Computed values

According to PBEsol on HSE06 geometries, a Ta–Sr defect pair (Ta_Zr–Sr_Zr) in monoclinic ZrO2 (P21/c) (charge -2, spin 1/2, about C1 symmetry, nucleus: Zr with 7 O at 1.99 to 2.32 Å, 3.92 Å from the atom with the most spin) (remark: hardly checked against measurements for such a metal; the isotropic part is numerically unsure by about 3 MHz; the isotropic part lacks core polarization) has an a_iso(⁹¹Zr) of 9.21 MHz. According to PBEsol on HSE06 geometries, W on Hf's site next to a vacancy of Hf in HfZrO4 (Pc) (polar orthorhombic phase, Hf and Zr in alternate (001) planes, charge -3, spin 1/2, about C1 symmetry, nucleus: Zr with 7 O at 2.04 to 2.27 Å, 3.49 Å from the atom with the most spin) (remark: hardly checked against measurements for such a metal; the isotropic part is numerically unsure by about 3 MHz; the isotropic part lacks core polarization) has an a_iso(⁹¹Zr) of -7.22 MHz.